DFT results

TiAgAl3 in P3m1; PBEsol; density of electronic states g(E) within roughly 0.2 eV on either side of the Fermi level: 0.637 states/eV per atom; shear modulus (VRH average): 38.19 GPa; E_VRH: 101.0 GPa; elastic stiffness c11: 148.3 GPa; elastic stiffness c12: 69.20 GPa; elastic stiffness c13: 59.70 GPa